PBEsol predicts that Cd₂Zn₃S₃Se₂ (Imm2) (+3% biaxial strain in (010), no Poisson relaxation) has a minimum optical phonon frequency ω_min at the Γ point (imaginary modes negative) of 45.58 cm^-1.
r2SCAN predicts that Al₄PAsSb₂ (R3m) (applied [11̄00]–[112̄0] shear of +3.6%) has a minimum optical phonon frequency ω_min at the Γ point (imaginary modes negative) of 46.60 cm^-1.